Calculations on an O atom (bonded to 1 Ga and 2 Zn at 1.84 to 1.96 Å) in low-density amorphous structure of InGaZnO4 at 5.53 grams per cubic centimetre (quenched, defect-free, sample ID 7) with LAK on r²SCAN geometries (remark: such values missed their lab check; a learned potential made the glass) yield a ¹⁷O quadrupolar coupling constant C_Q of 4.40 MHz. With LAK on r²SCAN geometries, we obtain for an O atom (bonded to 3 In and 1 Ga; 2.99 Å from the defect) at interstitial H (charge -1; as a hydroxyl; nearest metals In at 2.5 Å, In at 2.6 Å, In at 2.7 Å, Zn at 2.8 Å and In at 2.8 Å) in a-InGaZnO (In:Ga:Zn = 3:1:1) (remark: such values missed their lab check; a learned potential made the glass; metals trap two of the electrons, and in HSE06 such forms are almost never as stable as charge +1; includes a lasting rearrangement of the glass) a ¹⁷O quadrupolar coupling constant C_Q of -2.06 MHz.